Calculated properties

cubic Y2O3 in Ia-3, Ge on Y's site next to Hf on Y's site, charge -1, spin 1/2, on the Y site with 6 O at a mean 2.28 Å and the Y site with 6 O at a mean 2.28 Å, about C1 symmetry, nucleus: Ge with 2 O at 1.91 to 1.95 Å, part of the defect and with the most spin; HSE06 (remark: the isotropic part lacks core polarization); principal ⁷³Ge hyperfine value (smallest in size) -21.5 MHz; principal ⁷³Ge hyperfine value (middle in size) -24.1 MHz; principal ⁷³Ge hyperfine value (largest in size) -110 MHz
rutile GeO2 in P42/mnm, copper-for-germanium substitution (Cu_{Ge}), charge +1, spin 2, about C2v symmetry, nucleus: Ge with 6 O at 1.82 to 1.98 Å, 2.94 Å from the atom with the most spin, mean of 2 alike; HSE06 (remark: the isotropic part lacks core polarization); principal ⁷³Ge hyperfine value (smallest in size) 3.14 MHz; principal ⁷³Ge hyperfine value (middle in size) 3.37 MHz; principal ⁷³Ge hyperfine value (largest in size) 3.46 MHz
wurtzite GaN in P63mc, Fe on Ga's site next to Ge on Ga's site, charge +1, spin 5/2, about Cs symmetry, nucleus: Ge with 4 N at 1.88 Å, part of the defect, 3.2 Å from the atom with the most spin; HSE06 (remark: the isotropic part lacks core polarization); principal ⁷³Ge hyperfine value (smallest in size) -0.76 MHz; principal ⁷³Ge hyperfine value (middle in size) -0.89 MHz; principal ⁷³Ge hyperfine value (largest in size) -1.24 MHz
diamond-cubic Ge in Fd-3m, sulfur–vacancy pair (S_{Ge}–V_{Ge}), at the measured lattice, charge +1, spin 1/2, about Cs symmetry, nucleus: Ge with 4 Ge at 2.45 to 2.46 Å, 4.16 Å from the atom with the most spin; HSE06 (remark: probably depends on the cell's size; sensitive to the k-mesh; rough, as it's sensitive to the k-mesh; the isotropic part lacks core polarization); principal ⁷³Ge hyperfine value (smallest in size) -3.82 MHz; principal ⁷³Ge hyperfine value (middle in size) -3.94 MHz; principal ⁷³Ge hyperfine value (largest in size) -10.4 MHz
4H-SiC, boron-for-carbon substitution adjacent to a germanium-for-silicon substitution (B_{C}–Ge_{Si}), 4H polytype, charge +1, spin 1, on the hexagonal site of Si and the quasi-cubic site of C, about C1 symmetry, nucleus: Ge with 3 C at 1.94 to 1.96 Å and 1 B at 2.04 Å, part of the defect, 2.04 Å from the atom with the most spin; HSE06 (remark: the ground state is unsure; the isotropic part lacks core polarization); principal ⁷³Ge hyperfine value (smallest in size) -2.98 MHz; principal ⁷³Ge hyperfine value (middle in size) 10.9 MHz; principal ⁷³Ge hyperfine value (largest in size) 11.0 MHz